Calculated properties

crystal	case	method	remark	Gibbs free energy at 25 °C of the upper point relative to the lower point (points taken from the ωB97M-V barrier) [kJ/mol]
splitting of the silicon model compound Si(SiH3)(OH)F-SiH3 at the Si-Si bond by the F⁻ anion in water	explicit solvation by 3 further H2O, 1 mol dm⁻³ etchant, by an associative mechanism	B3LYP-D4/C-PCM	this method missed its lab check	70.3
aqueous cleavage of the Si-O bond of Si(OSi(OH)3)(OH)2-OSi(OH)3 (a cluster model of SiO2) by acid hydrolysis with H3O⁺	explicit solvation by 3 further H2O, 1 mol dm⁻³ etchant, by an associative mechanism	B3LYP-D4/C-PCM	this method missed its lab check; probably too high, as the hydronium must stay beside the bond	81.5
aqueous cleavage of the Si-H bond of Si-H on the dimer of a nine-atom cage cut from Si(100) and capped with H (a cluster model of silicon) by F⁻	explicit solvation by 3 further H2O, 1 mol dm⁻³ etchant, by an associative mechanism	B3LYP-D4/C-PCM	this method missed its lab check; B3LYP-D4 and ωB97M-V disagree, so the saddle may be misplaced; a lower path may exist	177.0
the aqueous cleavage of the Si-Si bond of SiHF2-SiH3 (a cluster model of silicon) by HF2⁻	3 further explicit waters, etchant at 1 mol/L, associative path	B3LYP-D4/C-PCM	this method missed its lab check	82.2
acetic acid-assisted cleavage of the Si-Si bond in the Si model cluster SiH(SiH3)2-SiH3 by HF in water	3 additional explicit water molecules, 1 M preassociated etchant, associative pathway	B3LYP-D4/C-PCM	this method missed its lab check	140.7
aqueous cleavage of the In-O bond of In(OH)2(H2O)-OZn(OH)(H2O)2 (a cluster model of an oxide of In, Ga, Zn or Sn, such as IGZO or ITO) by H3PO4	3 extra explicit H2O, [etchant] = 1 M, incoming ligand coordinates to the metal first	B3LYP-D4/C-PCM	this method missed its lab check; the metal has fewer neighbors than in many solids, so may react far more easily than its film; the metal may hold too few waters; ωB97M-V's barriers on metals are below measured ones; forms with a further bridge, which can be much lower, were left out	22.4
Si-N hydrolysis in Si(OH)3-NHSiH3 (SiN cluster model, aqueous, F⁻-assisted)	reactants plus 3 explicit H2O, etchant conc. 1 M, direct non-adduct route	B3LYP-D4/C-PCM	this method missed its lab check; ωB97M-V's Si-N barriers are far below those from measured etch rates	81.2
the aqueous cleavage of the In-As bond of InCl2(H2O)-AsH2 (a cluster model of InAs) by HBr	3 further explicit waters, etchant at 1 mol/L, its parts already together, a path on which the metal first binds the new group	B3LYP-D4/C-PCM	this method missed its lab check; the metal has fewer neighbors than in many solids, so may react far more easily than its film; the metal may hold too few waters; ωB97M-V's barriers on metals are below measured ones	45.5
Si-Si bond cleavage in SiH(OSiH3)(SiH3)-SiH3 (a cluster model of the native oxide on silicon) by OH⁻ in aqueous solution	explicit solvation by 3 further H2O, 1 mol dm⁻³ etchant, by an associative mechanism	B3LYP-D4/C-PCM	this method missed its lab check; rough, as its top isn't a saddle	32.8
H3O⁺-assisted cleavage of the Si–N bond of Si(OH)3-N(SiH3)2 (a Si3N4 model cluster) by H3PO4 in water	3 additional explicit water molecules, 1 M preassociated etchant, associative pathway	B3LYP-D4/C-PCM	this method missed its lab check; ωB97M-V's Si-N barriers are far below those from measured etch rates	46.7
Si-H cleavage by OH⁻(aq) in SiH(SiH3)2-H (cluster model for Si)	no further explicit waters, etchant at 1 mol/L, associative path	B3LYP-D4/C-PCM	this method missed its lab check; with so few waters the separated reactants lie too high, so the etchant seems too reactive	43.8
oxidation by aqueous H2O2 of the Si-Si bond at a (100)-like Si(OH)2-Si edge site of the H-terminated Si10 cage model of silicon	1 M etchant, +3 explicit H2O, multi-step oxidation	B3LYP-D4/C-PCM	this method missed its lab check	81.4